DFT results

| formula | symmetry | method | result |
|---|---|---|---|
| AlKSi2P4 | I-4m2, tetragonal | r²SCAN | volume 21.1 Å³ per atom |
| Na4Sb2O5 | P-1 | r²SCAN | density 4.13 g/cm³; energy above competing phases 22 meV/atom; cohesive energy 3.81 eV/atom |